Within PET-OMAD-S (machine-learned potential), rhombohedral Au3Ag2Ca (R3m) is found to have a cell volume per atom of 19 A^3/atom.

Within PBEsol, tetragonal CoIr5 (P4/mmm) is found to have a net spin moment of 0.0 μB per atom.